ordered Hf₀.₅Zr₀.₅O₂ (Cmmm), Ta_Hf
functional: DD-RSH-CAM
dNN(Ta–O) at q = -3: 2.00 Å
Ta displacement from the ideal lattice site, charge state -3: 0.37 Å

ferroelectric lithium metaniobate (R3c), Ta_Nb
functional: r²SCAN
dNN(Ta–O) at q = +4: 1.83 Å
Ta displacement from the ideal lattice site, charge state +4: 0.22 Å